Computed values

compound & symmetry & system & method & γ$_{surf}$ [J/m^2] \\
\hline
LaB$_{2}$C$_{2}$(101) surface & P4/mbm & outermost layer half a plane of La, subsurface BC & r2SCAN & 1.70 \\
CaSi3 & I4/mmm & (101) surface, ending in half a plane of Si over Ca & r2SCAN & 0.79 \\
beta-PtO2 & Pnnm & (010) surface, ending in O over Pt & r2SCAN & 1.96 \\
Cr5B3 & I4/mcm & (001) surface, ending in half a plane of B over 2 Cr & r2SCAN & 3.61 \\
Ti$_{3}$Zn$_{2}$O$_{8}$(111) surface & C2/m & outermost layer O, subsurface O and Ti & r2SCAN & 0.74 \\
GdAuSn & P63mc & (10-10) surface, ending in half a plane of Gd over AuSn & r2SCAN & 1.35 \\
Zr$_{8}$C$_{2}$N(100) surface & C2/m & outermost layer Zr, subsurface Zr$_{3}$C & r2SCAN & 1.76 \\
Pt$_{4}$BaSi$_{4}$(100) surface & I4/m & outermost layer half a plane of Ba, subsurface 2 Si & r2SCAN & 1.05 \\
K2AgTaS4 & Fddd & (010) surface, ending in 2 S over K2AgTa & r2SCAN+rVV10 & 0.34 \\
ScGe$_{2}$ (scandium digermanide) & Cmcm & (021) face, outermost layer Ge, subsurface Ge and Sc & r2SCAN & 1.14 \\
CrO$_{3}$ (chromic anhydride) & Ama2 & (100) face, outermost layer half a plane of CrO$_{2}$, subsurface O & r2SCAN+rVV10 & 0.31 \\
Ca$_{2}$P$_{2}$S$_{6}$(010) surface & P2$_{1}$/c & outermost layer half a plane of S, subsurface half a plane of S and CaP & r2SCAN & 0.34 \\
Cr2GaC & P63/mmc & (10-10) surface, ending in Ga (out of Cr2Ga) over 2 Cr (out of Cr2Ga) and 2 C & r2SCAN & 1.87 \\
Cu3Sn & Cmcm & (130) surface, ending in half a plane of Sn over 2 Cu, Cu, Cu and 2 Cu & r2SCAN & 1.09 \\
CaAsO$_{3}$(001) surface & P$\bar{1}$ & outermost layer AsO$_{2}$, subsurface As & r2SCAN & 0.60 \\
AgSbTeO6 & P-31c & (10-12) surface, ending in 2 O over 2 O and SbTe & r2SCAN & 0.86 \\
alpha-cupric iodate(10$\bar{1}$) surface & - & outermost layer O (out of IO), subsurface O, I (out of IO) and IO & r2SCAN & 0.35 \\
YbC$_{2}$ (ytterbium dicarbide) & I4/mmm & (001) face, outermost layer C, subsurface Yb & r2SCAN & 1.03 \\
TlMo6S8 & R-3 & (01-12) surface, ending in half a plane of S over Mo & r2SCAN & 0.42 \\
RuV$_{2}$Ti$_{2}$(101) surface & I4/mmm & outermost layer half a plane of Ru, subsurface V & r2SCAN & 2.51 \\
Na$_{4}$Ge$_{2}$Se$_{5}$(100) surface & P$\bar{1}$ & outermost layer half a plane of Na, subsurface Se and Na & r2SCAN+rVV10 & 0.35 \\
antifluorite dirhodium phosphide(111) surface & - & outermost layer Rh, subsurface P & r2SCAN & 1.72 \\
NiV2Te2O10 & P-1 & (101) surface, ending in half a plane of Te over O & r2SCAN+U & 0.63 \\
WBaS$_{4}$(010) surface & P2$_{1}$/c & outermost layer S, subsurface S and S & r2SCAN+rVV10 & 0.22 \\
SrBaAs$_{2}$(10$\bar{1}$0) surface & P$\bar{6}$2m & outermost layer Ba, subsurface 2 As & r2SCAN+rVV10 & 0.90 \\
RbIO3 & R3m & (11-20) surface, ending in O over RbIO & r2SCAN & 0.25 \\
Zn$_{3}$P$_{2}$S$_{8}$(100) surface & P$\bar{4}$n2 & outermost layer half a plane of P$_{2}$S$_{4}$, subsurface 2 S & r2SCAN & 0.48 \\
CsCl-type LaCd & Pm-3m & (100) surface, ending in half a plane of Cd over La & r2SCAN & 1.00 \\
InAg$_{2}$Mg$_{2}$(010) surface & C2/c & outermost layer Mg$_{2}$Ag$_{2}$, subsurface In & r2SCAN & 0.69 \\
HfBiSbO$_{6}$(10$\bar{1}$0) surface & P$\bar{3}$1c & outermost layer half a plane of Bi$_{2}$O$_{4}$, subsurface HfSb & r2SCAN & 1.24 \\
NbTiC$_{2}$(100) surface & P4/mmm & outermost layer half a plane of NbC, subsurface TiC & r2SCAN & 2.44 \\
GdAu2Si2 & I4/mmm & (101) surface, ending in half a plane of Gd over Au & r2SCAN & 1.15 \\